Calculated properties

r2SCAN+rVV10 predicts that CuScTe₂ [P3m1] has a shear modulus of 26 GPa and a Young's modulus of 69 GPa. Boltzmann equation in PET-MAD, on a structure that the potential relaxed and DFT didn't predicts that Cs₃GaO₃ [P2₁/c] (temperature: 300) has a share of the lattice thermal conductivity that is tunnelling between modes at 300 K by the Boltzmann equation in a learned potential of 39.35 %, a share of the heat-carrying phonons' scattering that is by four-phonon collisions at 300 K by the Boltzmann equation in a learned potential of 10.7 %, a free path beyond which half of the heat is carried at 300 K by the Boltzmann equation in a learned potential of 3.4 nm, a lattice thermal conductivity along a at 300 K by the Boltzmann equation in a learned potential of 0.56 W/(m K), a lattice thermal conductivity along b at 300 K by the Boltzmann equation in a learned potential of 0.48 W/(m K) and a lattice thermal conductivity along c at 300 K by the Boltzmann equation in a learned potential of 0.53 W/(m K). r2SCAN+rVV10 predicts that Pd₂HfS₆ [P3m1] has an energy of formation of -0.76 eV/atom. r2SCAN+rVV10 gives NaBiTeSe [R-3m] a density of 6.24 g/cm³, an energy above competing phases of 10 meV/atom and a cohesive energy of 2.95 eV/atom. DFT (r2SCAN) gives YCo₂Ge [Pnma] a largest atomic moment of 1.41 μB, a magnetisation of 0.00 T, a size of the spin polarisation at Fermi level of 0.00 % and a lead of parallel spins over the best other order of -26 meV per magnetic atom. DFT (r2SCAN) predicts that LaOI [P4/nmm] has a net moment of 0.00 μB/atom. DFT (r2SCAN) predicts that a (100)-oriented VW₄Mo₄ surface [Fmmm] has a surface energy of 3.28 J/m2. hybrid DFT (HSE06) gives BaGa₂O₄ [P6₃] a calculated band gap of 4.84 eV. hybrid DFT (HSE06) predicts that MgBeMn₂Al₄Mo₃O₁₆ [P3m1] has a largest atomic moment of 3.94 μB and a lead of parallel spins over the best other order of -3 meV per magnetic atom. r2SCAN0 predicts that Y₂ZrO₅ [Cmcm] has a net moment of 0.00 μB/atom. r2SCAN+rVV10 gives a (011̄1)-oriented TiNb₂ surface [P3̄m1] a work function of 4.62 eV. DFT (r2SCAN) predicts that Li₅RhN₄ [P4/m] has an energy of formation of -0.31 eV/atom. Boltzmann equation in r2SCAN+U gives NiPtO₄ [P4₁22] (temperature: 300, grain: 50) a mean lattice thermal conductivity at 300 K by the Boltzmann equation in r2SCAN+U of 51.49 W/(m K), a lattice thermal conductivity in its worst direction at 300 K by the Boltzmann equation in r2SCAN+U of 50.77 W/(m K), a ratio of the best direction's lattice thermal conductivity to the worst's at 300 K by the Boltzmann equation in r2SCAN+U of 1.04, a mean width of the phonons, as a share of their frequency, at 300 K by the Boltzmann equation in r2SCAN+U of 0.20 %, a share of the lattice thermal conductivity that is tunnelling between modes at 300 K by the Boltzmann equation in r2SCAN+U of 1.00 % and a mean lattice thermal conductivity in r2SCAN+U at 300 K in grains of 50 nm of 11.6 W/(m K). DFT (r2SCAN) predicts that Y2Sc2Zr2BeB11 [P-6m2] (spin-orbit: if heavy) has a logarithmic mean energy of the phonons that couple of 44.4 meV, a London penetration depth without defects in r2SCAN, with any correction for spin-orbit coupling of 52 nm, a coherence length without defects in r2SCAN, with any correction for spin-orbit coupling of 766 nm, a spread of the superconducting gap over the Fermi surface in r2SCAN, with any correction for spin-orbit coupling of 323 % and a product of λ and the phonons' mean square energy in r2SCAN, with any correction for spin-orbit coupling of 1147 meV². r2SCAN+rVV10 predicts that wurtzite-derived orthorhombic ZnSnN₂ [Pna2₁] has a volume of 13.3 Å³/atom. DFT (r2SCAN) gives Mg₂HfTiN₄ [R3̄m] a density of 6.54 g/cm³, an energy above competing phases of 35 meV/atom and a cohesive energy of 5.79 eV/atom.